Calculated properties

- hexagonal ordered W0.5Mo0.5Te2 (P-6m2): r²SCAN+rVV10 bulk modulus B 40 GPa
- Sr2V3O9 (Cc): r²SCAN+U bulk modulus B 90 GPa